First-principles data

formula	symmetry	theory	remark	result
NaInH₄	R3̄m	PET-MAD-S 1.6 (machine-learned potential)	without LO-TO splitting	top zone-centre optical mode 1385 1/cm
GaB₅P₆	P31m	DFT (PBEsol)	-	formation energy from the elements -0.33 eV/atom